Calculated properties

[WC] Bi1 Cl6 Sb1, nanosheet: heat of formation = -1.0 eV/atom